First-principles data

compound  space group  functional  mean atomic volume [Å³/atom]
Pb2H2O2ClBr  P3m1  r2SCAN  19.5